| crystal | symmetry | theory | remark | result |
|---|---|---|---|---|
| Cd3Co3Fe2O12 | Ia-3d | r²SCAN+U | - | V/N 11.5 Å^3/atom |
| Th2Cu2ZnGe | P-6m2 | r²SCAN | - | V/N 20.8 Å^3/atom |
| Li3Ca4Mg5 | P-6m2 | r²SCAN | - | magnetization M 0.00 μ_B/atom |
| MoSi2-type HfPd2 | - | r²SCAN | - | bulk elastic modulus 171 GPa |
| LiNi2SbO6 | R3 | r²SCAN | the magnetic order is undecided | maximum local magnetic moment 1.53 μB; FM stabilisation energy against the most favourable competing order 0.0 meV per magnetic atom |
| Na2SrTiO4 | I-42m | r²SCANh | - | magnetization M 0.00 μ_B/atom |
| ordered CsI0.25Br0.75 | Pm-3m | HSE | - | calculated minimum vertical gap between the valence and conduction bands 5.19 eV |
| ordered Sr0.5Ca0.5CuP | P-3m1 | HSE | - | enthalpy of formation -0.95 eV/atom |
| Cs2ZnS2 | Ibam | r²SCAN | - | mass density 4.06 g/cm3; ΔE vs. competing phases -55 meV/atom; cohesive energy 3.01 eV/atom |
| pyrite-type RhSe2 | Pa-3 | GGA-PBE | - | magnetization M 0.00 μ_B/atom |
| Gd(OH)S·H2O | Cm | r²SCAN+rVV10 | - | V/N 12.2 Å^3/atom |
| Li2Mn2OTe2 | P21/m | a test of r²SCAN's magnetic order (no splitting calculated) | - | average altermagnetic spin splitting (HSE06) 0.000 eV |